Relaxed structures from a DFT study of these cases:
- bis(ethylbenzene)molybdenum adsorbed on amorphous InGaZnO4 with 6.9 OH per nm²
- the reaction Mo(PhEt)2 → Mo(PhEt)* + PhEt (Mo(PhEt)2 = bis(ethylbenzene)molybdenum) on amorphous InGaZnO4 with 6.9 OH per nm²
- the reaction Mo(PhEt)2 → MoC8H10(H)* + C8H10* (addition of the surface's O-H to its PhEt ligand and its Mo, with what it took from the surface in brackets, in which further bonds part too; Mo(PhEt)2 = bis(ethylbenzene)molybdenum) on amorphous InGaZnO4 with 6.9 OH per nm²

They can include metastable forms and reference structures, such as a clean host or a free molecule. Learned potentials proposed many of the starting structures, and made any amorphous part.

A slab (C16Ga12H34In12MoO55Zn12), relaxed in r2SCAN+rVV10 with the first 49 atoms held:
142
Lattice="10.829 0 0 0.3179 10.7511 0 0 0 35" pbc="T T F"
H 6.159 1.301 6.038
H 9.985 6.903 6
O 6.706 1.677 6.732
H 1.832 8.44 6.737
O 10.09 6.826 6.95
O 8.868 9.608 7.05
H 6.772 5.285 7.134
O 2.513 8.651 7.381
H 3.297 10.146 7.561
Zn 3.717 7.121 7.902
Zn 6.086 3.032 8.03
O 6.423 4.947 7.963
O 2.601 5.678 8.016
In 7.698 0.346 8.124
Zn 0.766 6.134 8.088
Ga 9.493 8.29 8.071
O 3.888 10.652 8.162
O 5.386 7.717 8.442
O 4.489 2.702 9.114
O 0.259 7.92 9.051
O 1.716 3.176 9.243
Zn 1.709 9.127 9.236
Ga 4.83 9.322 9.173
O 7.258 2.042 9.269
In 2.622 1.39 9.402
H 9.552 5.044 9.396
O 10.501 5.272 9.447
O 8.415 7.617 9.45
O 6.345 10.305 9.376
In 3.377 4.463 9.578
In 6.727 6.307 9.645
O 9.246 10.39 9.787
O 0.994 0.127 9.881
O 3.435 8.628 10.243
In 5.629 1.426 10.6
O 8.09 4.944 10.619
O 4.987 5.459 10.582
Ga 10.218 0.599 10.681
O 9.913 2.411 10.734
Zn 8.079 2.971 10.749
In 10.23 7.105 10.838
In 7.68 9.351 10.783
In 0.573 3.853 10.89
O 3.678 0.929 11.12
O 2.184 5.177 11.183
Zn 4.381 7.154 11.381
O 6.286 7.765 11.385
O 6.467 2.804 11.964
Zn 2.419 8.978 11.968
O 0.574 8.48 11.919
O 6.543 0.049 11.995
O 1.585 2.414 12.176
Zn 5.377 4.364 12.161
O 10.436 5.528 12.222
Ga 8.708 4.97 12.43
O 10.012 0.348 12.55
O 8.773 8.394 12.469
Ga 2.917 1.196 12.874
O 3.286 7.292 12.92
Ga 7.119 7.687 13.027
Ga 10.313 9.344 13.115
O 8.93 3.32 13.256
In 2.216 5.441 13.282
O 3.061 10.106 13.323
In 10.787 2.176 13.465
O 7.501 5.932 13.516
In 6.529 1.223 13.624
O 4.266 4.645 13.712
O 4.457 1.707 13.908
Zn 4.08 8.603 14.134
O 5.991 8.411 14.263
O 1.637 1.284 14.487
O 0.919 4.034 14.608
Ga 4.811 3.286 14.827
O 1.166 6.579 14.878
O 10.767 9.499 14.913
O 6.661 2.872 15.046
Ga 8.472 3.257 15.064
O 7.759 10.708 15.064
Zn 1.865 10.235 15.187
H 5.381 5.883 15.287
H 1.69 7.262 15.337
Ga 7.654 6.102 15.441
O 9.783 2.036 15.5
Zn 9.24 0.232 15.739
O 9.048 4.911 15.724
Ga 6.935 9.189 15.657
Ga 10.966 5.287 15.845
O 8.209 7.817 15.769
O 2.998 8.726 15.779
O 5.98 5.636 16.009
In 1.584 2.518 16.113
O 3.685 3.19 16.34
Zn 10.046 8.289 16.325
H 3.61 8.945 16.499
H 3.741 4.004 16.857
O 1.422 0.645 17.09
O 5.813 9.379 17.076
O 0.887 4.162 17.224
O 10.561 6.664 17.243
H 5.719 10.309 17.308
O 9.805 9.956 17.414
H 0.582 0.491 17.544
H 3.01 6.976 17.465
H 7.079 2.925 17.644
H 6.998 5.072 17.941
H 9.54 3.176 18.015
H 2.052 9.214 18.044
H 9.06 9.905 18.02
H 0.797 4.393 18.16
H 7.767 1.485 18.372
H 6.837 7.477 18.391
C 7.562 2.544 18.547
C 2.634 7.151 18.469
C 7.724 5.524 18.605
C 2.055 8.408 18.773
C 8.86 3.277 18.869
C 7.614 6.893 18.874
Mo 0.492 6.916 18.995
H 2.85 5.068 19.102
C 8.714 4.742 19.189
H 6.843 2.624 19.366
C 2.471 6.05 19.357
H 11.116 10.353 19.55
H 9.364 2.786 19.709
H 2.325 0.363 19.818
C 8.467 7.495 19.783
C 9.581 5.346 20.123
H 8.338 8.537 20.056
C 1.419 8.63 20.052
C 0.884 9.991 20.392
C 9.438 6.717 20.455
C 1.687 0.237 20.694
H 10.216 4.712 20.731
C 1.915 6.295 20.657
H 1.276 1.214 20.956
C 1.501 7.591 21.015
H 11.038 9.906 21.25
H 1.809 5.474 21.355
H 9.869 7.094 21.371
H 2.623 10.643 21.525
H 1.027 7.745 21.978
